Computed values

r2SCAN's bands fitted to HSE06's (with spin-orbit coupling) gives arsenic trisulfide (R-3m) (temperature: 600, bands: hse06, doping: 21) a band gap of the bands used, in HSE06 with spin-orbit coupling, negative for an overlap of 1.22 eV.
r2SCAN's bands fitted to HSE06's (with spin-orbit coupling) gives Hf4Te3Se5 (Pm) (temperature: 300, bands: hse06, doping: 20) a band gap of the bands used, in HSE06 with spin-orbit coupling, negative for an overlap of 0.15 eV.